First-principles data

Calculations on Sc₂WO₆ (P2₁/c, monoclinic) with r2SCANh yield a calculated direct gap E_g^dir of 4.34 eV and a mass per unit volume of 6.28 g/cm3.

Calculations on BaBS₃ (P1, triclinic) with r2SCAN+rVV10 yield a total magnetic moment per atom of 0.00 μB per atom.